Simulation summary

HISS run on Au2Ca4SbP in P2/m (remark: doubtful: the gap is so narrow that the bands may be crossed or inverted) finished: calculated band gap = 0.12 eV
HSE03 run on Ge3Si3C2 in R3m finished: volume = 15.9 Å³ per atom
HSEsol run on RhPt2Cd in C2/m finished: density of states within about 0.4 eV of the Fermi level = 0.601 states/eV per atom
DFT-HSE06 run on Sn4NiAu in P4/mmm finished: volume = 22.6 Å³ per atom
DFT (LDA) run on InLa2Ge in Fm-3m finished: volume = 27.1 Å³ per atom
PET-OMat-S (machine-learned potential) run on Sc2SbTe in R-3m finished: shear modulus (Hill average) = 31.61 GPa, Young's modulus (Hill average) = 81.13 GPa, elastic constant C11 = 103.6 GPa, elastic constant C12 = 36.42 GPa, elastic constant C13 = 48.78 GPa, elastic constant C33 = 86.97 GPa
DFT-PBEsol run on GaAuTe2 in I-42d, lattice fixed to that of AuInTe2 (remark: without LO-TO splitting) finished: highest zone-center phonon frequency = 167 cm⁻¹
r2SCAN+D3(BJ) run on zinc-blende cadmium monosulfide in F-43m, -2% [001] uniaxial strain finished: energy relative to the unstrained cell = 0.793 meV/atom, uniaxial stress, positive in tension = -0.457 GPa